We ran r2SCAN on Ag2InGaSe4 (I-4) and found that its optical dielectric constant calculated with r2SCAN is 8.02. We ran r2SCAN on chalcopyrite CdSiAs2 and found that its optical dielectric constant calculated with r2SCAN is 11.40. As measured, it has an electronic permittivity of 11.6 (in the basal plane). When YBO2Se (Cmc21) is calculated with r2SCAN, the optical dielectric constant calculated with r2SCAN is 3.96. We ran r2SCAN on Ca2La2MgTi3O12 (P1) and found that its optical dielectric constant calculated with r2SCAN is 5.11.